First-principles data

Crystal & Space group & Method & Polycrystalline shear wave velocity [km/s] & Debye temperature from elastic constants [K] \\
\hline
BeZnTe2 & Pna21 & DFT (PBEsol) & 2.370 & 269.2 \\
Nb$_{6}$Zr$_{2}$VCr$_{3}$ & Cmmm & MACE-MPA-0 (machine-learned potential) & 1.478 & 195.1 \\